{"formula": "FeTl2V2O8", "sg": "P4bm", "xc": "PBE+U", "atomic volume [A^3/atom]": 18.0}
{"formula": "2H-zinc selenide", "xc": "DFT (LDA)", "calculated lowest direct band-gap energy E_dir [eV]": 1.334, "measured": "band gap 2.8 eV (wurtzite, 300 K, direct)"}
{"formula": "MgHgS2", "sg": "R3m", "case": "biaxial ε∥ = -3%, (0001) plane", "xc": "DFT (LDA)", "atomic volume [A^3/atom]": 22.5}
{"formula": "TaNbAl6", "sg": "P4/mmm", "case": "biaxial ε∥ = -1%, (001) plane", "xc": "DFT-PBEsol", "average DOS within approximately ±0.2 eV of the Fermi level [states/eV per atom]": 0.129, "E_strained − E_unstrained [meV atom⁻¹]": 3.564, "average of the two in-plane principal stresses (tension taken as positive) [GPa]": -3.605}
{"formula": "VReS3Te", "sg": "P3m1", "xc": "vdW-DF2", "remark": "doubtful: it includes the strain energy of another functional's geometry", "ΔHf [eV per atom]": -0.38}
{"formula": "Sr2TiRuO6", "sg": "I4/m", "case": "biaxial ε∥ = +1.6%, (001) plane", "xc": "DFT-PBEsol", "remark": "doubtful", "ε⊥ (normal to the (001) plane) [%]": -0.914}
{"formula": "Hf3ZrO8", "sg": "P-42m", "case": "-1% strain applied along the [001] axis", "xc": "DFT (r2SCAN)", "conduction-band effective mass [m0]": 0.91}
{"formula": "TaSbSe5", "sg": "I4mm", "xc": "DFT (r2SCAN)", "theoretical density [g/cc]": 3.485, "mean nearest-neighbor separation [Å]": 2.488, "cell parameter a [Å]": 6.591, "c-axis length [Å]": 15.30, "avg. NN distance at the Se site (2 neighbors) [Å]": 2.662}
{"formula": "InAlP2", "sg": "P-4m2", "xc": "DFT-PBEsol", "atomic volume [A^3/atom]": 22.8}
{"formula": "PtNi4Cu5", "sg": "P4/mmm", "xc": "rev-vdW-DF2", "calculated electronic band gap [eV]": 0.00}
{"formula": "K3TaNb2O9", "sg": "Amm2", "case": "+4.5% biaxial strain in the (100) plane", "xc": "DFT (r2SCAN)", "cell parameter a [Å]": 3.888, "cell parameter along the b axis [Å]": 17.84, "c-axis length [Å]": 5.962, "theoretical density [g/cc]": 5.044, "mean nearest-neighbor separation [Å]": 2.055, "shortest bond length from K to its first coordination sphere [Å]": 2.726}
{"formula": "BaMn5O7", "sg": "P63mc", "xc": "PBE+U", "cell parameter a [Å]": 6.327, "c-axis length [Å]": 10.54}